Simulation summary

crystal; system; theory; remark; smallest bonded Zn–O distance [Å]; longest Zn–O bond length [Å]
pristine (10-10)-oriented slab of wurtzite-phase ZnO; "surface Zn atom (bonded to 4 O; 1.1 Å below the adsorbate-free surface's top heavy atom) beside the adsorbed product of the step AlMe2* → AlMe* + Me* (earlier: AlMe3 monomer dissociates at its bond to Me), adsorption density 0.75 nm⁻²"; r²SCAN+rVV10; the product may have lower forms; 1.90; 2.06